First-principles data

With r²SCAN with half a core hole, we obtain for an O atom (of a hydroxyl; neighbours Ga at 1.98 Å (which has 5 O), In at 2.20 Å (6 O), Zn at 2.30 Å (5 O); H at 0.969 Å; 0.97 Å from the defect) at interstitial H (charge +1; as a hydroxyl; nearest metals Zn at 2.5 Å, Ga at 2.5 Å, In at 2.6 Å, Zn at 2.6 Å and In at 2.9 Å) in amorphous InGaZnO4 (remark: such values missed their lab check; a learned potential made the glass; includes a lasting rearrangement of the glass) an O K-edge XAS onset shift vs. the same atom in the defect-free structure of 2.18 eV and an O K-edge XAS centroid shift vs. the same atom in the defect-free structure of 1.48 eV.